Simulation summary

In-site vacancy near the interface of Al2O3 atop In-terminated InP(001), 6.5 Å into the InP from interface 1, the upper cation-terminated (001) face of InP against Al2O3, at a site bonded to 4 P; r2SCAN (remark: one site in one model; a metastable level in HSE06; the defect moves or rebonds away from this site; the same calculation in HSE06 missed its lab check); transition level above valence band of InP (-1/-2) 0.66 eV
P vacancy near the interface of HfO2 on InP(001) with In surface termination, 2.0 Å into the InP from interface 2, the lower cation-terminated (001) face of InP against HfO2, at a site bonded to 4 In; r2SCAN (remark: one site in one model; one charge is only metastable; the defect moves or rebonds away from this site; not converged with the cell's size; the same calculation in HSE06 missed its lab check); transition level above valence band of InP (-2/-3) 1.34 eV